Q: What does PBEsol give for InSb (space group Cmcm) (at 2 GPa)?
A: The density of states within about 0.4 eV of the Fermi level is 0.387 states/eV per atom.